r2SCAN gives the point defect Zn<sub>Sc</sub> in scandium aluminum nitride (ScAl<sub>7</sub>N<sub>8</sub>) (Cm) (alloy with ordered site occupancies) a no. of unpaired e⁻ (charge 0) of 1 and a no. of unpaired e⁻ (charge -1) of 0.0.

r2SCAN gives the point defect Ir<sub>Zr</sub> in zirconium oxide (ZrO<sub>2</sub>) (P4<sub>2</sub>/nmc) (remark: the spin is unsure) a no. of unpaired e⁻ (charge +7) of 2, a no. of unpaired e⁻ (charge +5) of 2, a no. of unpaired e⁻ (charge +2) of 3, a no. of unpaired e⁻ (charge 0) of 1, a no. of unpaired e⁻ (charge -1) of 0.0 and a no. of unpaired e⁻ (charge -3) of 0.0.

r2SCAN gives interstitial P in GeSi3 (P-4m2) (an ordered alloy) (remark: the spin is unsure; a lower state may be missing) a no. of unpaired e⁻ (charge +1) of 0.0, a no. of unpaired e⁻ (charge 0) of 1, a no. of unpaired e⁻ (charge -1) of 0.0 and a local magnetic moment on the P atom in charge state 0, within its PAW sphere of 0.10 μ_B.

r2SCAN predicts that the point defect Mg<sub>Si</sub> in 3C-CSi (F-43m) has a no. of unpaired e⁻ (charge -1) of 1 and a no. of unpaired e⁻ (charge -2) of 0.0.

r2SCAN gives the point defect Ge<sub>Al</sub> in CuAu-ordered AlAs<sub>2</sub>Ga (alloy with ordered site occupancies) a no. of unpaired e⁻ (charge +1) of 0.0 and a no. of unpaired e⁻ (charge 0) of 1.

r2SCAN gives In on Ta's site in ferroelectric LiTaO3 (R3c) a no. of unpaired e⁻ (charge +2) of 0.0, a no. of unpaired e⁻ (charge -1) of 1 and a no. of unpaired e⁻ (charge -2) of 0.0.

r2SCAN predicts that the point defect C<sub>Sn</sub> in tetragonal rutile O<sub>2</sub>Sn (remark: the spin is unsure) has a no. of unpaired e⁻ (charge +1) of 1, a no. of unpaired e⁻ (charge 0) of 0.0 and a local magnetic moment on the C atom in charge state +1, within its PAW sphere of 0.00 μ_B.

r2SCAN gives B on O's site in monoclinic HfO2 (P21/c) (on the 4e site with 3 Hf + 1 O neighbours at a mean 2.19 Å) a no. of unpaired e⁻ (charge +5) of 0.0, a no. of unpaired e⁻ (charge +3) of 0.0, a no. of unpaired e⁻ (charge +1) of 0.0, a no. of unpaired e⁻ (charge 0) of 1, a no. of unpaired e⁻ (charge -1) of 0.0 and a no. of unpaired e⁻ (charge -2) of 1.

r2SCAN gives the point defect B<sub>i</sub> in fluorite CaF<sub>2</sub> (remark: the spin is unsure; a lower state may be missing) a no. of unpaired e⁻ (charge +3) of 0.0, a no. of unpaired e⁻ (charge +1) of 0.0, a no. of unpaired e⁻ (charge 0) of 1, a no. of unpaired e⁻ (charge -1) of 2, a no. of unpaired e⁻ (charge -3) of 2 and a local magnetic moment on the B atom in charge state 0, within its PAW sphere of 0.38 μ_B.

r2SCAN+rVV10 gives the point defect Fe<sub>Ge</sub> in cristobalite-like GeSe<sub>2</sub> (I-42d) a no. of unpaired e⁻ (charge +1) of 3, a no. of unpaired e⁻ (charge 0) of 4, a no. of unpaired e⁻ (charge -1) of 5, a no. of unpaired e⁻ (charge -2) of 4, a local magnetic moment on the Fe atom in charge state +1, within its PAW sphere of 3.07 μ_B and a local magnetic moment on the Fe atom in charge state 0, within its PAW sphere of 3.28 μ_B.

r2SCAN predicts that the point defect Ru<sub>i</sub> in rhombohedral AlF<sub>3</sub> (remark: the spin is unsure; a lower state may be missing) has a no. of unpaired e⁻ (charge +2) of 0.0, a no. of unpaired e⁻ (charge +1) of 3, a no. of unpaired e⁻ (charge 0) of 0.0, a no. of unpaired e⁻ (charge -1) of 1, a no. of unpaired e⁻ (charge -2) of 0.0 and a local magnetic moment on the Ru atom in charge state +1, within its PAW sphere of 2.75 μ_B.

r2SCAN predicts that the point defect P<sub>i</sub> in zinc indium gallium oxide (ZnInGaO<sub>4</sub>) (R3m) (remark: a lower state may be missing) has a no. of unpaired e⁻ (charge +5) of 0.0, a no. of unpaired e⁻ (charge +4) of 1 and a no. of unpaired e⁻ (charge +3) of 0.0.

r2SCAN predicts that interstitial N in ferroelectric LiNbO3 (R3c) (remark: the spin is unsure; a lower state may be missing) has a no. of unpaired e⁻ (charge +5) of 0.0, a no. of unpaired e⁻ (charge +3) of 0.0, a no. of unpaired e⁻ (charge +2) of 1, a no. of unpaired e⁻ (charge 0) of 1, a no. of unpaired e⁻ (charge -1) of 0.0 and a no. of unpaired e⁻ (charge -3) of 0.0.

r2SCAN predicts that the point defect Ni<sub>Be</sub> in wurtzite BeO (P6<sub>3</sub>mc) has a no. of unpaired e⁻ (charge +2) of 2, a no. of unpaired e⁻ (charge +1) of 3, a no. of unpaired e⁻ (charge 0) of 2, a no. of unpaired e⁻ (charge -1) of 1, a no. of unpaired e⁻ (charge -2) of 0.0 and a local magnetic moment on the Ni atom in charge state +2, within its PAW sphere of 1.22 μ_B.

r2SCAN+rVV10 gives the point defect Zr<sub>Mo</sub> in 2H-MoSe<sub>2</sub> (remark: the spin is unsure) a no. of unpaired e⁻ (charge -1) of 1, a no. of unpaired e⁻ (charge -2) of 0.0 and a local magnetic moment on the Zr atom in charge state -1, within its PAW sphere of 0.07 μ_B.

r2SCAN gives La on In's site in InAl7N8 (Cm) (an ordered alloy) a no. of unpaired e⁻ (charge +1) of 1 and a no. of unpaired e⁻ (charge 0) of 0.0.

r2SCAN gives the point defect B<sub>i</sub> in beta-N<sub>4</sub>Si<sub>3</sub> (remark: the spin is unsure; a lower state may be missing) a no. of unpaired e⁻ (charge +3) of 0.0, a no. of unpaired e⁻ (charge +2) of 1, a no. of unpaired e⁻ (charge -3) of 0.0 and a local magnetic moment on the B atom in charge state +2, within its PAW sphere of 0.35 μ_B.

r2SCAN predicts that the point defect Ce<sub>Al</sub> in corundum (Al<sub>2</sub>O<sub>3</sub>) has a no. of unpaired e⁻ (charge +1) of 0.0, a no. of unpaired e⁻ (charge 0) of 1 and a local magnetic moment on the Ce atom in charge state 0, within its PAW sphere of 0.96 μ_B.

r2SCAN gives the point defect Ge<sub>Ti</sub> in rhombohedral BaO<sub>3</sub>Ti (R3m) a no. of unpaired e⁻ (charge +2) of 0.0, a no. of unpaired e⁻ (charge +1) of 1 and a no. of unpaired e⁻ (charge 0) of 0.0.

r2SCAN+rVV10 predicts that the point defect Ti<sub>In</sub> in indium phosphide (InP) has a no. of unpaired e⁻ (charge +1) of 0.0, a no. of unpaired e⁻ (charge 0) of 1 and a local magnetic moment on the Ti atom in charge state 0, within its PAW sphere of 0.82 μ_B.

r2SCAN predicts that the point defect Zr<sub>C</sub> in C (Fd-3m) has a no. of unpaired e⁻ (charge +1) of 1, a no. of unpaired e⁻ (charge 0) of 0.0, a no. of unpaired e⁻ (charge -1) of 1, a local magnetic moment on the Zr atom in charge state +1, within its PAW sphere of 0.25 μ_B and a local magnetic moment on the Zr atom in charge state -1, within its PAW sphere of 0.53 μ_B.

r2SCAN+rVV10 gives the point defect Cr<sub>W</sub> in 2H-S<sub>2</sub>W (P6<sub>3</sub>/mmc) a no. of unpaired e⁻ (charge 0) of 0.0, a no. of unpaired e⁻ (charge -1) of 1 and a local magnetic moment on the Cr atom in charge state -1, within its PAW sphere of 1.45 μ_B.

r2SCAN gives the point defect O<sub>i</sub> in gallium nitride (GaN) (remark: the spin is unsure; a lower state may be missing) a no. of unpaired e⁻ (charge +1) of 1, a no. of unpaired e⁻ (charge 0) of 0.0, a no. of unpaired e⁻ (charge -2) of 0.0 and a local magnetic moment on the O atom in charge state +1, within its PAW sphere of 0.11 μ_B.

r2SCAN predicts that the point defect Zn<sub>Si</sub> in zinc-blende GeSi has a no. of unpaired e⁻ (charge 0) of 0.0, a no. of unpaired e⁻ (charge -1) of 1, a no. of unpaired e⁻ (charge -2) of 0.0 and a local magnetic moment on the Zn atom in charge state -1, within its PAW sphere of 0.06 μ_B.

r2SCAN predicts that the point defect C<sub>O</sub> in hafnium zirconium oxide (HfZrO<sub>4</sub>) (P-1) (ordered alloy, Wyckoff 2i, site environment 1 Hf + 2 Zr + 1 O, d<sub>avg</sub> = 2.20 Å) (remark: the spin is unsure) has a no. of unpaired e⁻ (charge +6) of 0.0, a no. of unpaired e⁻ (charge +4) of 0.0, a no. of unpaired e⁻ (charge +3) of 1, a no. of unpaired e⁻ (charge +1) of 1, a no. of unpaired e⁻ (charge -1) of 1 and a no. of unpaired e⁻ (charge -2) of 0.0.

r2SCAN predicts that the point defect Mn<sub>Ge</sub> in Ge has a no. of unpaired e⁻ (charge 0) of 3, a no. of unpaired e⁻ (charge -1) of 4, a local magnetic moment on the Mn atom in charge state 0, within its PAW sphere of 3.67 μ_B and a local magnetic moment on the Mn atom in charge state -1, within its PAW sphere of 3.82 μ_B.

r2SCAN gives the point defect Ni<sub>B</sub> in cubic AsB (F-43m) a no. of unpaired e⁻ (charge +1) of 0.0, a no. of unpaired e⁻ (charge 0) of 1, a no. of unpaired e⁻ (charge -2) of 1, a local magnetic moment on the Ni atom in charge state 0, within its PAW sphere of 0.52 μ_B and a local magnetic moment on the Ni atom in charge state -2, within its PAW sphere of 0.49 μ_B.

r2SCAN+rVV10 gives the point defect As<sub>Mo</sub> in molybdenite (MoS<sub>2</sub>) (P6<sub>3</sub>/mmc) a no. of unpaired e⁻ (charge 0) of 1, a no. of unpaired e⁻ (charge -1) of 0.0, a no. of unpaired e⁻ (charge -2) of 1, a local magnetic moment on the As atom in charge state 0, within its PAW sphere of -0.01 μ_B and a local magnetic moment on the As atom in charge state -2, within its PAW sphere of 0.03 μ_B.

r2SCAN+rVV10 predicts that Sb on Cd's site in wurtzite CdS (P63mc) has a no. of unpaired e⁻ (charge +3) of 0.0, a no. of unpaired e⁻ (charge +2) of 1, a no. of unpaired e⁻ (charge +1) of 0.0 and a local magnetic moment on the Sb atom in charge state +2, within its PAW sphere of 0.11 μ_B.

r2SCAN predicts that the point defect C<sub>Se</sub> in zinc selenide (ZnSe) (remark: the spin is unsure) has a no. of unpaired e⁻ (charge 0) of 2, a no. of unpaired e⁻ (charge -1) of 1, a no. of unpaired e⁻ (charge -2) of 0.0, a local magnetic moment on the C atom in charge state 0, within its PAW sphere of 0.41 μ_B and a local magnetic moment on the C atom in charge state -1, within its PAW sphere of 0.27 μ_B.

r2SCAN predicts that the point defect Zr<sub>Si</sub> in quartz (O<sub>2</sub>Si) (P3<sub>2</sub>21) (remark: the spin is unsure) has a no. of unpaired e⁻ (charge +1) of 1, a no. of unpaired e⁻ (charge 0) of 0.0 and a no. of unpaired e⁻ (charge -2) of 0.0.

r2SCAN+rVV10 gives the point defect Fe<sub>W</sub> in 2H-Se<sub>2</sub>W a no. of unpaired e⁻ (charge +1) of 1, a no. of unpaired e⁻ (charge -1) of 3, a no. of unpaired e⁻ (charge -2) of 4, a no. of unpaired e⁻ (charge -3) of 5, a local magnetic moment on the Fe atom in charge state +1, within its PAW sphere of 1.48 μ_B and a local magnetic moment on the Fe atom in charge state -1, within its PAW sphere of 2.60 μ_B.